Calculated properties

formula & system & functional & remark & result \\
\hline
the gas-phase ion-pair formation e⁻ + GaMeI → GaI⁺ + CH3⁻ + e⁻ & - & CCSD(T)//ωB97X-D3(BJ) & not checked against measurements & thermochemical threshold energy at 0 K 9.94 eV \\
wurtzite AlN co-doped with Ca (16.7% of cation sites) and Ti (16.7% of cation sites) & (0001) epitaxial film, -1% biaxial strain, alloy modeled by one Al$_{32}$Ca$_{8}$Ti$_{8}$N$_{48}$ SQS & HSE06 on r2SCAN+rVV10 geometries & this method missed its lab check & calculated band gap (counting any defect levels) 2.48 eV \\
bare α-Al2O3(0001) & recoil ejection of Al from the surface, Al sitting 1.01 Å below the top atom, 6-fold coordinated to substrate O, one run after a 25.2 eV kick straight out along the normal, lateral cell area 1.37 nm², 0 K & r2SCAN molecular dynamics & - & kinetic energy of the Al along the normal (at 34.21 fs) 7.99 eV; kinetic energy of the Al along the normal (at 40.36 fs) 6.77 eV; kinetic energy of the Al along the normal (at 48.51 fs) 5.33 eV; kinetic energy of the Al along the normal (at 56.12 fs) 4.30 eV; kinetic energy of the Al along the normal (at 66.42 fs) 3.30 eV; kinetic energy of the Al along the normal (at 78.17 fs) 2.55 eV \\
the gas-phase silylation MoO2F2 + Si2H6 → MoO2(SiH3)F + SiH3F & - & PW6B95-D3(BJ)//ωB97X-D3(BJ) & not checked against measurements & activation enthalpy at 298 K (from separated reactants, singlet path) 110.1 kJ/mol \\
the reaction Ru(PhEt)(chd)(g) + 8 NH3(g) → Ru(s) + C6H6(g) + 8 HCN(g) + 14 H2(g) & PhEt: ethylbenzene, chd: 1,3-cyclohexadiene & r2SCAN+rVV10//rev-vdW-DF2 & this method missed its lab check, putting depositions too far uphill & electronic reaction energy 19.28 eV; reaction free energy with each gas at 1 bar (200 °C) 6.97 eV; reaction free energy with each gas at 1 bar (300 °C) 5.08 eV; reaction free energy with each gas at 1 bar (400 °C) 3.16 eV \\
Si–H bond-breaking reaction of SiGe with HF in aqueous media (cluster model: Si(GeH$_{3}$)$_{3}$–H) & 3 extra explicit H2O, [etchant] = 1 M, associative pathway & r2SCAN-D4/SMD//B3LYP-D4 & this method missed its lab check; the change with temperature is unreliable & log10 of the Eyring rate per bond in s⁻¹ (80 °C, 1 mol/L of etchant) -0.6 \\
H$_{2}$O on the fully Si–H terminated 4H-SiC(0001) surface & molecular adsorption, coverage 1.02 nm⁻² & CCSD(T)-corrected RPA+rSE//r2SCAN+rVV10 & not checked against measurements & adsorption energy (negative if bound) -0.08 eV \\
Sn in place of one Co atom 1.9 Å below the ferromagnetic Co(0001) surface & - & r2SCAN+rVV10 on rescaled rev-vdW-DF2 geometries & the same calculation in rev-vdW-DF2 missed its lab check on pure metals & substitution energy (Sn taken from solid α-Sn, Co returned to ferromagnetic solid Co) 1.24 eV; segregation energy (from the like site 4.0 Å deep, negative if this site is favored) 0.26 eV \\